DFT results

CaPbHgO4 (space group P2/m)
functional: r²SCAN
oxygen 2p occupation number per atom: 5.1
O 2p-band center vs. VBM (occupied states): -1.89 eV

Hf3Sb2Zr2 (space group No. 12)
functional: r²SCAN
hafnium 5d occupation number per atom: 3.1
hafnium 5d band centre (filled states only, Fermi level at zero): -1.75 eV
zirconium 4d occupation number per atom: 3.2
zirconium 4d band centre (filled states only, Fermi level at zero): -1.51 eV
antimony 5s occupation number per atom: 1.4
antimony 5s band centre (filled states only, Fermi level at zero): -10.38 eV

umbite (K2ZrSi3O9·H2O)
functional: r²SCAN
potassium 3p occupation number per atom: 6.0
K 3p-band center vs. VBM (occupied states): -11.05 eV
zirconium 4d occupation number per atom: 1.7
Zr 4d-band center vs. VBM (occupied states): -2.85 eV
hydrogen 1s occupation number per atom: 0.4
H 1s-band center vs. VBM (occupied states): -5.95 eV

MnZr2Se4 (space group C2/m)
functional: r²SCAN
manganese 3d occupation number per atom: 5.4
manganese 3d band centre (filled states only, Fermi level at zero): -3.72 eV
zirconium 4d occupation number per atom: 2.9
selenium 4p occupation number per atom: 4.6
selenium 4p band centre (filled states only, Fermi level at zero): -4.16 eV

FeK2NaO3 (space group No. 67)
functional: r2SCAN+U
potassium 3p occupation number per atom: 6.0
K 3p-band center vs. VBM (occupied states): -13.15 eV
iron 3d occupation number per atom: 5.8
Fe 3d-band center vs. VBM (occupied states): -4.58 eV
oxygen 2p occupation number per atom: 5.3
O 2p-band center vs. VBM (occupied states): -1.67 eV

MgMoSn4 (space group I4/mcm)
functional: r²SCAN
molybdenum 4d occupation number per atom: 5.7
molybdenum 4d band centre (filled states only, Fermi level at zero): -1.62 eV
tin 5s occupation number per atom: 1.5
tin 5s band centre (filled states only, Fermi level at zero): -6.96 eV
tin 5p occupation number per atom: 2.7
tin 5p band centre (filled states only, Fermi level at zero): -2.89 eV

Co3Ir (space group No. 221)
functional: r²SCAN
cobalt 3d occupation number per atom: 7.6
cobalt 3d band centre (filled states only, Fermi level at zero): -2.98 eV
iridium 5d occupation number per atom: 8.2
iridium 5d band centre (filled states only, Fermi level at zero): -3.43 eV

BaAu4Bi4 (space group P42/nmc)
functional: r2SCAN+rVV10
bismuth 6p occupation number per atom: 3.5
bismuth 6p band centre (filled states only, Fermi level at zero): -3.26 eV